First-principles data

Task: estimate the HSE06 hybrid DFT result for BeMnO4Zn2 (I-42m, #121) (-2.4% uniaxial strain along [110]).
Answer: net spin moment 0.6 Bohr magnetons per atom

Task: estimate the DFT (PBEsol) result for CaMoO8SrW (I-4, #82).
Answer: static relative permittivity 11

Q: What does PET-MAD-S 1.6 (machine-learned potential) give for Cs2Au2Zn2Te3Se (Cm)?
A: The polycrystalline transverse sound velocity is 1.063 km s⁻¹ and the Debye temperature from elastic constants is 110.1 K.

Q: What does PBEsol+DMFT give for titanium disulfide (TiS2) (P42/mnm, #136) (at 6 GPa)?
A: The computed band-gap energy is 0.0 eV.
When TiS2 (1T, P-3m1) at ambient pressure is measured, the band gap is 0.17 eV.